Formula; Symmetry; Case; Method; Result
CrCs2ClBr5; I4mm; biaxial ε∥ = +1.2%, (001) plane; rev-vdW-DF2+U; "density of states within about 0.2 eV of the Fermi level 1.285 states/eV per atom; spin polarisation near the Fermi level 17.06 %; largest spin moment on one atom 3.128 μB"
Al3PtNi2; Cmmm; at the lattice parameters of Ru2PtAl3; HSE06; density of states within about 0.2 eV of the Fermi level 0.312 states/eV per atom